TlSe-type InGaSe2 [I4/mcm], ε_biax = +1.5% in the (110) plane, all other strains zero; PET-OMat-S (machine-learned potential); strain energy E_s: 2.482 meV per atom; mean in-plane normal stress in the tension-positive convention: 0.953 GPa
YGaAl2N4 [P3m1], -3% uniaxial strain along [0001], other dimensions held; PET-OMat-S+D3(BJ) (machine-learned potential); strain energy E_s: 10.63 meV per atom; tension-positive uniaxial stress: -9.104 GPa
In3GaSe3S [P3m1], (0001) biaxial strain, ε = +0.75%; SevenNet-l3i5+D3(BJ) (machine-learned potential); strain energy E_s: 0.917 meV per atom; mean in-plane normal stress in the tension-positive convention: 0.680 GPa
InAlN2 [R-3m], (0001) biaxial strain, ε = +0.5%; CHGNet 0.3.0+D3(BJ) (machine-learned potential); strain energy E_s: 0.468 meV per atom; mean in-plane normal stress in the tension-positive convention: 1.625 GPa